Q: What does r2SCAN+rVV10 give for the 121Sb Mössbauer spectrum of Bi3SbTe6 (space group R-3m)?
A: The Sb isomer shift relative to InSb is -6.13 mm/s, the Mössbauer quadrupole coupling of antimony is 0.23 mm/s, the EFG Vzz (Sb) is -0.53 ×10²¹ V/m² and the asymmetry parameter of the electric field gradient at Sb is 0.00.

Q: What does r²SCAN give for Zr3PdPt2In2Ga (space group #38)?
A: The real relative permittivity (n² − k²) at 633 nm is 11 and the imaginary part of the dielectric constant at a wavelength of 633 nm is 32.

Task: estimate the r2SCAN+rVV10 result for C5H6Cl2HgI2N2 (space group #2).
Answer: hole effective mass mh* at 16° from [100] 2.0 m_0, effective mass of holes at 18° to the ac-plane normal 5.1 m_0 and mh* (11° from c) 11 m_0

Q: What does r²SCAN give for NdNiGe3 (space group #65)?
A: The reflectivity at 450 nm is 48 %, the reflectivity at 550 nm is 53 %, the reflectivity at 633 nm is 55 % and the reflectivity at 650 nm is 56 %.

Task: estimate the r2SCAN+U+rVV10 result for K2TlTiBr6 (space group #2).
Answer: Bader volume averaged over K sites 23.2 Å³, Bader volume averaged over Tl sites 32.1 Å³, Bader volume averaged over Ti sites 10.4 Å³ and Bader volume averaged over Br sites 40.4 Å³

Task: estimate the r²SCAN result for Y2Rh5SiB2 (space group #127).
Answer: plasma frequency 3.23 eV, vF,rms 5.49 ×10⁵ m/s, ρλ 26.7 ×10⁻¹⁶ Ω m², lowest plasma frequency ωp 1.38 eV, ωp,max 5.24 eV and product of bulk resistivity and mean free path (ρ0λ) along the optimal axis 10.4 ×10⁻¹⁶ Ω m²

Q: What does r2SCAN+rVV10 give for Na5SbS4Cl2 (space group #38)?
A: The formation enthalpy is -1.31 eV/atom.

Task: estimate the r²SCAN result for TiV2B2 (space group #127) (remark: metallic, and in good metals electrons carry most of the heat).
Answer: B/G 1.31, longitudinal acoustic velocity 9.26 km/s, transverse acoustic velocity 5.70 km/s, average sound speed v_avg 6.29 km/s, Debye temperature TD 859 K and κL,min 2.4 W/(m·K)

Task: estimate the r²SCAN result for Sr3Cu2In7 (space group #166).
Answer: Im ε_inter at ħω = 3 eV 10 and Im ε_inter at ħω = 5 eV 4.2

Q: What does r²SCAN give for Pt5Ga2 (space group #62)?
A: The (ρλ)_max (worst transport axis) is 35.0 ×10⁻¹⁶ Ω m².

Q: What does r²SCAN give for Sc2HfCo (space group #63)?
A: The Bader partial charge averaged over Sc sites is 1.30 e, the Bader partial charge averaged over Hf sites is -0.21 e and the Bader partial charge averaged over Co sites is -2.39 e.

Q: What does r²SCAN give for Ca2ZnGa (space group #123)?
A: The density of electronic states at εF is 0.51 per eV per atom.

Task: estimate the r²SCAN result for LiTbP4O12 (space group #15).
Answer: bulk modulus B0 61 GPa

Q: What does r2SCAN+U+rVV10 give for CsCo2PuCl8 (space group #155)?
A: The magnetic moment per atom is 0.08 μB per atom.

Task: estimate the r2SCAN+rVV10 result for PaTe2Cl2 (space group #12).
Answer: average volume per atom 30.6 A^3/atom

Task: estimate the r2SCAN+rVV10 result for Y3CoBi (space group #11) (remark: metallic, and in good metals electrons carry most of the heat).
Answer: B/G 2.01, longitudinal acoustic velocity 3.93 km/s, transverse acoustic velocity 2.15 km/s, average sound speed v_avg 2.40 km/s, Debye temperature TD 241 K and κL,min 0.52 W/(m·K)

Q: What does r²SCAN give for HfPdCu (space group #129)?
A: The formation enthalpy is -0.52 eV/atom.

Q: What does r2SCAN+U give for LiMn(SO4)F (space group #2)?
A: The minimum S–O interatomic distance is 1.47 Å, the minimum Li–F interatomic distance is 1.83 Å and the minimum Mn–F interatomic distance is 2.07 Å.

Task: estimate the r²SCAN result for Sc3PTe (space group #11).
Answer: DOS at EF with SOC 0.53 per eV per atom

Task: estimate the r²SCAN result for KPt3AlO8 (space group #8).
Answer: electron DOS effective mass 6.9 m_0, conduction band effective density of states Nc at 300 K 4.6e+20 cm^-3, energy separation between the two lowest conduction bands 0.18 eV, effective mass of holes 3.3 m_0, density-of-states mass md* for holes 4.4 m_0 and Nv at 300 K 2.3e+20 cm^-3

Task: estimate the r²SCAN result for LaCo2BC (space group Cmcm).
Answer: EFG Vzz (C) -2.34 ×10²¹ V/m² and asymmetry parameter of the electric field gradient at C 0.59

Q: What does r²SCAN give for TlAlV2O8 (space group #12)?
A: The Bader volume averaged over Tl sites is 15.4 Å³, the Bader volume averaged over Al sites is 3.2 Å³, the Bader volume averaged over V sites is 7.6 Å³ and the Bader volume averaged over O sites is 14.6 Å³.

Q: What does HSE06 give for LuSbI6 (space group #5)?
A: The calculated bandgap energy is 3.02 eV.

Task: estimate the r2SCAN+rVV10 result for ScI4 (space group #2).
Answer: EFG Vzz (Sc) -1.84 ×10²¹ V/m², asymmetry parameter of the electric field gradient at Sc 0.16, modulus of the scandium nuclear quadrupole coupling e²Qq/h 9.81 MHz and highest zero-field quadrupole resonance frequency of the Sc nuclei 2.10 MHz

Task: estimate the r²SCAN result for Ta2FePt9 (space group #123).
Answer: density of electronic states at εF 0.15 per eV per atom

Task: estimate the r²SCAN result for skutterudite LaRu4As12.
Answer: DOS-weighted average of E − EF over occupied As 4s states -10.73 eV, number of 4p electrons per arsenic atom in filled states 3.3 and DOS-weighted average of E − EF over occupied As 4p states -3.20 eV

Q: What does r²SCAN give for Sc4PbC2Bi (space group #187)?
A: The density of electronic states at εF is 0.43 per eV per atom.

Q: What does r2SCAN+rVV10 give for LaPu2I6 (space group #12)?
A: The local magnetic moment on La is -0.08 μ_B and the local magnetic moment on Pu is 5.46 μ_B.

Task: estimate the r2SCAN+rVV10 result for Pb3O(BO3)F (space group #57).
Answer: convex hull distance ΔE_hull 4 meV atom⁻¹, E_coh 5.00 eV/atom, volumetric mass density 8.16 g cm⁻³ and formation energy with SOC -1.805 eV/atom

Task: estimate the r²SCAN result for Y2Rh5Zn2Sn (space group P4/mbm).
Answer: plasma frequency 3.92 eV, vF,rms 4.52 ×10⁵ m/s, ρλ 15.2 ×10⁻¹⁶ Ω m², lowest plasma frequency ωp 2.91 eV, ωp,max 5.39 eV and product of bulk resistivity and mean free path (ρ0λ) along the optimal axis 8.49 ×10⁻¹⁶ Ω m²

Q: What does r2SCAN+rVV10 give for TlGdSiS4 (space group #4)?
A: The magnetic moment per atom is 0.00 μB per atom.

Task: estimate the r2SCAN+rVV10 result for La3AgN (space group #63).
Answer: plasma frequency 2.73 eV, vF,rms 2.87 ×10⁵ m/s, ρλ 20.1 ×10⁻¹⁶ Ω m², lowest plasma frequency ωp 2.28 eV, ωp,max 2.97 eV and product of bulk resistivity and mean free path (ρ0λ) along the optimal axis 17.5 ×10⁻¹⁶ Ω m²